formula, space group, case, method, remark, result
monoclinic RuLaCa2O6, "Pc, #7", "Na at the Ca position (6-fold site), sublattice concentration 1/8", HISS, not the ground state, theoretical gap between filled and empty levels 1.696 eV; net spin moment of the cell 11 μB; largest spin moment on one atom 1.952 μB
W3MoS2Te6, Pmm2, "neutral S-on-W antisite (site 2 of 3), 48-atom cell", rVV10, -, theoretical gap between filled and empty levels 0.107 eV
BaBi2Al2O7, R32, "Ge substituting for Bi, 1 in 8", EV93, -, theoretical gap between filled and empty levels 1.408 eV
HfTi7Al2N6, P3m1, "B substituting for N (site 1 of 6), 5.56% B", GGA-PBEsol, -, theoretical gap between filled and empty levels 0.000 eV